Calculated properties

rev-vdW-DF2 gives the transition state for diffusion of F into the Al/Sc-terminated Al3Sc(111) surface (1.1 F atoms/nm², between its most stable site up to 2.15 Å deep and that 2.15 to 4.3 Å deep) a h_F above the clean-surface top atomic plane of -2.69 Å, a r(F–nearest Al) of 1.89 Å, a r(F–nearest Sc) of 2.20 Å and a F Bader charge of -1.08 e.
rev-vdW-DF2 predicts that substitutional F at a site 4.2 Å below the Ru(0001) surface has a h_F above the clean-surface top atomic plane of -4.33 Å, a shift of F from its lattice site of 0.66 Å, a r(F–nearest Ru) of 2.25 Å, a F Bader charge of -0.69 e and a Δr_max (host atoms) of 0.07 Å.
rev-vdW-DF2 predicts that F at a subsurface interstitial site of Si-terminated C54-TiSi₂(111) (axes a < b < c, 1.5 F atoms/nm², most stable site 2.15 to 4.3 Å deep) (remark: the clean surface is partly reconstructed; a host atom moved far off its site) has a h_F above the clean-surface top atomic plane of -3.94 Å, a r(F–nearest Ti) of 2.03 Å, a r(F–nearest Si) of 2.04 Å and a F Bader charge of -0.88 e.